hybrid DFT (HSE06) predicts that AgAt in F-43m has a computed energy gap of 1.48 eV.
HSEsol predicts that LaRh2Zn5 in Immm has a computed energy gap of 0.00 eV.
PBE0 gives Nb2Ir2GaSb in I-42d a computed energy gap of 1.64 eV.
hybrid DFT (HSE06) predicts that Ru5Pt4 (001) in I4/mmm (t_film = 3.8 Å) has a computed energy gap of 0.00 eV.
DFT (LDA) predicts that Cu2Pd5 in C2/m has a computed energy gap of 0.00 eV.
HSE06+D3 predicts that In6Ga2TeSe7 in Cm has a computed energy gap of 1.25 eV.
DFT (r2SCAN) predicts that CsZnCd3PAs2 in Fmmm has a computed energy gap of 0.53 eV.
DFT (LDA) gives BaMgBi2 in P4/nmm a computed energy gap of 0.00 eV.
hybrid DFT (HSE06) predicts that AuInBi (10-10) in P63mc (t_film = 7.8 Å) has a computed energy gap of 0.00 eV.
hybrid DFT (HSE06) predicts that SrPb4S5 in Immm has a computed energy gap of 1.50 eV.
DFT (PBEsol) gives Hf2InC in R3m a computed energy gap of 0.00 eV. In the lab, Hf2InC (211 MAX phase, P63/mmc) shows a band gap of 0 eV (a metal, no gap).
hybrid DFT (HSE06) predicts that AuTlS2 (100) in P4/mbm (t_film = 7.4 Å) has a computed energy gap of 1.19 eV.
HSE12 gives a 2D sheet of Mo2SeTe3 in P2/m (N = 2 layers) a computed energy gap of 1.61 eV.
hybrid DFT (HSE06) gives WPtNi2 (100) in I-4m2 (t_film = 5.5 Å) a computed energy gap of 0.00 eV.
r²SCAN+D4 gives Ga3N2P (010) in Cmc21 (t_film = 8.8 Å) a computed energy gap of 1.93 eV.
HISS gives Ge5SSe3Te (11-20) in R3m (t_film = 7.9 Å) a computed energy gap of 1.46 eV.
DFT (PBEsol) predicts that Sc2AgGa in P4/mmm has a computed energy gap of 0.00 eV.
hybrid DFT (HSE06) gives K2HfZrO6 in Cm (remark: doubtful: two programs disagree under PBEsol) a computed energy gap of 5.13 eV.
DFT (r2SCAN) predicts that the (001) surface of scheelite LuNbO4 in I41/a (8.1 Å film) has a computed energy gap of 4.07 eV.
hybrid DFT (HSE06) gives Ta10Nb3 in P-1 a computed energy gap of 0.00 eV.
hybrid DFT (HSE06) predicts that Rb4GaI5 (100) in I4 (t_film = 11.2 Å) has a computed energy gap of 4.11 eV.
DFT (LDA) gives NaLiBe2As2 (11-20) in P-3m1 (t_film = 5.7 Å) a computed energy gap of 1.16 eV.
hybrid DFT (HSE06) predicts that the (11-20) surface of Hg2Zn3Se3Te2 in R3m (6.3 Å film) has a computed energy gap of 2.03 eV.
DSH gives As4O2Se3S in Cm a computed energy gap of 1.58 eV.